DFT results

r2SCAN on HSE06 geometries gives the Si$_\text{Al}$–Hf$_\text{Al}$ pair in θ-alumina in #12 (charge -1, spin 1/2, on the Al site with 4 O at a mean 1.77 Å and the Al site with 6 O at a mean 1.93 Å, about Cs symmetry, nucleus: Al with 4 O at 1.76 to 1.81 Å, 2.98 Å from the atom with the most spin, mean of 2 alike) an e²qQ/h of ²⁷Al of -5.25 MHz and an integrated spin magnetization in the atom's Voronoi volume of 0.159 electrons.